Simulation summary

PBEsol ΔSCF on r2SCAN+rVV10 geometries run on bare β-Si3N4(0001), F atom (bonded to C; F-C 1.31 Å) of intact adsorbed octafluorocyclobutane, coverage 0.67 per nm² (remark: its lab check passed, but had no case like this; the surface is metastable, as it has a lower form; at best metastable, as a reacted form is lower) finished: F 1s BE (vs. E_vac of the adsorbate-free surface, one-point calibration to experiment) = 694.62 eV
r2SCAN ΔSCF on r2SCAN+rVV10 geometries run on bare GaAs(110) surface, F atom (bonded to As of the surface) of reacted F2 (split into F (on As) and F (on Ga)), areal coverage of 0.74 per square nanometer (remark: its lab check passed, but had no case like this; other products may be lower) finished: F 1s BE (vs. E_vac of the adsorbate-free surface, one-point calibration to experiment) = 689.38 eV
HSE06 ΔSCF on r2SCAN+rVV10 geometries run on bare α-Al2O3 (0001) substrate, F atom (bonded to Al of the surface; F-surface Al 1.64 Å) of the adsorbed product of the step WF5* → WF4* + F* (earlier: WF6 dissociates at its bond to F), areal coverage of 0.73 per square nanometer (remark: its lab check passed, but had no case like this; the product may have lower forms) finished: F 1s BE (vs. E_vac of the adsorbate-free surface, one-point calibration to experiment) = 689.38 eV
PBEsol ΔSCF on r2SCAN+rVV10 geometries run on hydroxylated (-111) surface of monoclinic HfO2 (2.3 terminal OH/nm², 2.3 bridging OH/nm², 2.3 H2O/nm²), F atom (bonded to Mo, and to Hf of the surface; accepting an H bond from O; F-Mo 2.12 Å, F-surface Hf 2.16 Å; one of 2 alike) of intact adsorbed MoF6, areal coverage of 0.76 per square nanometer (remark: its lab check passed, but had no case like this; a bond of the surface opens) finished: F 1s BE (vs. E_vac of the adsorbate-free surface, one-point calibration to experiment) = 689.55 eV